compound	space group	system	method	remark	binding energy of the complex (positive if association is favoured) [eV]
Cu	Fm-3m, #225	Ag_Cu-H_i pair, separated by 2.05 Å, 4 host atoms adjacent to both, 5 Cu around H, 108-site supercell	DFT-r2SCAN	not checked against measurements	-0.106